orthorhombic intermetallic YMg$_{4}$Cu in Cmmm (r2SCAN structure, axes c < a < b) was studied in GGA-PBEsol, where its ballistic conductance per area (across the (001) plane) equals 0.459 ×10¹⁵ S/m², its ballistic conductance per area (across the (100) plane) equals 0.305 ×10¹⁵ S/m², its ballistic conductance per area (across the (010) plane) equals 0.292 ×10¹⁵ S/m², its ballistic conductance per area (across the (110) plane) equals 0.308 ×10¹⁵ S/m², its ballistic conductance per area (across the (101) plane) equals 0.464 ×10¹⁵ S/m² and its ballistic conductance per area (across the (011) plane) equals 0.461 ×10¹⁵ S/m².
orthorhombic niobium palladium silicide (NbPdSi) in Pnma (r2SCAN structure, axes b < a < c) was studied in GGA-PBEsol, where its ballistic conductance per area (across the (111) plane) equals 0.390 ×10¹⁵ S/m².
orthorhombic zirconium nickel silicide (Zr$_{2}$Ni$_{3}$Si$_{4}$) in Cmce (r2SCAN structure, axes a < c < b) was studied in GGA-PBEsol, where its ballistic conductance per area (across the (111) plane) equals 0.409 ×10¹⁵ S/m².
CrB-type ZrPd (r2SCAN structure, axes a < c < b) was studied in r2SCAN with spin–orbit coupling (remark: the lattice has imaginary phonons at 295 K in one or more functionals), where its ballistic conductance per area (across the (001) plane) equals 0.357 ×10¹⁵ S/m², its ballistic conductance per area (across the (100) plane) equals 0.460 ×10¹⁵ S/m², its ballistic conductance per area (across the (010) plane) equals 0.412 ×10¹⁵ S/m², its ballistic conductance per area (across the (110) plane) equals 0.460 ×10¹⁵ S/m², its ballistic conductance per area (across the (101) plane) equals 0.457 ×10¹⁵ S/m² and its ballistic conductance per area (across the (011) plane) equals 0.365 ×10¹⁵ S/m².
Hf3Ni2Si3 in Cmcm (r2SCAN structure, axes a < b < c) was studied in r²SCAN, where its ballistic conductance per area (across the (111) plane) equals 0.349 ×10¹⁵ S/m².
NiAs-type CuSn was studied in r²SCAN (remark: not checked against measurements), where its ballistic conductance per area (across the (0001) plane) equals 0.805 ×10¹⁵ S/m², its ballistic conductance per area (across the (10-10) plane) equals 0.841 ×10¹⁵ S/m², its ballistic conductance per area (across the (11-20) plane) equals 0.843 ×10¹⁵ S/m², its ballistic conductance per area (across the (10-11) plane) equals 0.813 ×10¹⁵ S/m² and its ballistic conductance per area (mean over all planes) equals 0.814 ×10¹⁵ S/m².
Within LAK, tetragonal palladium tin phosphide (Pd$_{5}$SnP) in P4/mmm (r2SCAN structure) is found to have a ballistic conductance per area (across the (001) plane) of 0.539 ×10¹⁵ S/m², a ballistic conductance per area (across the (100) plane) of 0.521 ×10¹⁵ S/m², a ballistic conductance per area (across the (110) plane) of 0.578 ×10¹⁵ S/m², a ballistic conductance per area (across the (101) plane) of 0.545 ×10¹⁵ S/m² and a ballistic conductance per area (across the (111) plane) of 0.561 ×10¹⁵ S/m².
Ni2Si in Pnma (r2SCAN structure, axes b < a < c) was studied in r²SCAN, where its ballistic conductance per area (across the (001) plane) equals 0.601 ×10¹⁵ S/m², its ballistic conductance per area (across the (100) plane) equals 0.676 ×10¹⁵ S/m², its ballistic conductance per area (across the (010) plane) equals 0.642 ×10¹⁵ S/m², its ballistic conductance per area (across the (110) plane) equals 0.671 ×10¹⁵ S/m², its ballistic conductance per area (across the (101) plane) equals 0.674 ×10¹⁵ S/m² and its ballistic conductance per area (across the (011) plane) equals 0.636 ×10¹⁵ S/m².
Cu3Au-type ScIr$_{3}$ (r2SCAN structure) was studied in r2SCAN with spin–orbit coupling, where its ballistic conductance per area (across the (001) plane) equals 1.06 ×10¹⁵ S/m², its ballistic conductance per area (across the (110) plane) equals 1.07 ×10¹⁵ S/m² and its ballistic conductance per area (across the (111) plane) equals 1.07 ×10¹⁵ S/m².
211 MAX phase Nb$_{2}$AlC (r2SCAN structure) was studied in r2SCAN with spin–orbit coupling, where its ballistic conductance per area (across the (0001) plane) equals 0.249 ×10¹⁵ S/m², its ballistic conductance per area (across the (10-10) plane) equals 0.662 ×10¹⁵ S/m², its ballistic conductance per area (across the (11-20) plane) equals 0.672 ×10¹⁵ S/m² and its ballistic conductance per area (across the (10-11) plane) equals 0.654 ×10¹⁵ S/m².
Within HSE06, L12 Pt$_{3}$Al (r2SCAN structure) (remark: the lattice has imaginary phonons at 295 K in one or more functionals) is found to have a ballistic conductance per area (across the (001) plane) of 0.737 ×10¹⁵ S/m², a ballistic conductance per area (across the (110) plane) of 0.718 ×10¹⁵ S/m² and a ballistic conductance per area (across the (111) plane) of 0.736 ×10¹⁵ S/m².
tetragonal intermetallic La$_{2}$Rh$_{2}$In in P4/mbm (r2SCAN structure) was studied in HSE06, where its ballistic conductance per area (across the (001) plane) equals 0.416 ×10¹⁵ S/m², its ballistic conductance per area (across the (100) plane) equals 0.267 ×10¹⁵ S/m², its ballistic conductance per area (across the (110) plane) equals 0.261 ×10¹⁵ S/m², its ballistic conductance per area (across the (101) plane) equals 0.397 ×10¹⁵ S/m² and its ballistic conductance per area (across the (111) plane) equals 0.382 ×10¹⁵ S/m².